First-principles data

formula; method; remark; n at 1550 nm
amorphous As22Ga20Se36S22; r2SCAN with HSE06's shift; a learned potential made the glass; 2.648
amorphous Ge21Se55Te24; r2SCAN with HSE06's shift; a learned potential made the glass; 2.875
amorphous Ge23P9Se68; r2SCAN with HSE06's shift; a learned potential made the glass; 2.499
amorphous Ge30As29Se41; r2SCAN with HSE06's shift; a learned potential made the glass; 3.107
amorphous Sb28Ge22Si20Te30; r2SCAN with HSE06's shift; a learned potential made the glass; 4.571
amorphous Ge11Se81Te8; r2SCAN with HSE06's shift; a learned potential made the glass; 2.752
amorphous Ge29Si19Te52; r2SCAN with HSE06's shift; a learned potential made the glass; 4.036
amorphous Ge11Ag6Te60Se23; r2SCAN with HSE06's shift; a learned potential made the glass; 4.293
amorphous Ge32As27Te27S14; r2SCAN with HSE06's shift; a learned potential made the glass; 3.920
amorphous Ge23Se42Te35; r2SCAN with HSE06's shift; a learned potential made the glass; 3.138
amorphous Sb19Ag5Te46Se30; r2SCAN with HSE06's shift; a learned potential made the glass; 4.516
amorphous Ge17Se68Te15; r2SCAN with HSE06's shift; a learned potential made the glass; 2.798
amorphous Ge41As20Te39; r2SCAN with HSE06's shift; a learned potential made the glass; 4.530
amorphous Sb26Ge18S56; r2SCAN with HSE06's shift; a learned potential made the glass; 2.732
amorphous In14Sb5Te73S8; r2SCAN with HSE06's shift; a learned potential made the glass; 4.680
amorphous Si33Ge29Se38; r2SCAN with HSE06's shift; a learned potential made the glass; 3.287
amorphous Ge25Si8Se53Te14; r2SCAN with HSE06's shift; a learned potential made the glass; 2.727
amorphous Ge13Sb8Te79; r2SCAN with HSE06's shift; a learned potential made the glass; 4.707
amorphous Ge26Se57S17; r2SCAN with HSE06's shift; a learned potential made the glass; 2.408
amorphous Ge11Ag6Te83; r2SCAN with HSE06's shift; a learned potential made the glass; 5.016
amorphous Sb22Ge13Se65; r2SCAN with HSE06's shift; a learned potential made the glass; 2.851
amorphous In8Se72Te20; r2SCAN with HSE06's shift; a learned potential made the glass; 3.331
amorphous Si23Ge19Se58; r2SCAN with HSE06's shift; a learned potential made the glass; 2.575
amorphous Ge17Se72Te11; r2SCAN with HSE06's shift; a learned potential made the glass; 2.689
amorphous As21Se79; r2SCAN with HSE06's shift; a learned potential made the glass; 2.708
amorphous Ge27Sb22Se51; r2SCAN with HSE06's shift; a learned potential made the glass; 3.483
amorphous Ga13Te65Se22; r2SCAN with HSE06's shift; a learned potential made the glass; 4.359
amorphous Ge28Te72; r2SCAN with HSE06's shift; a learned potential made the glass; 4.668
amorphous Ge16Te52Se32; r2SCAN with HSE06's shift; a learned potential made the glass; 3.836
amorphous As26Ge20Se54; r2SCAN with HSE06's shift; a learned potential made the glass; 2.758
amorphous Sb32As27Te27S14; r2SCAN with HSE06's shift; a learned potential made the glass; 4.654
amorphous Si40Se60; r2SCAN with HSE06's shift; a learned potential made the glass; 2.242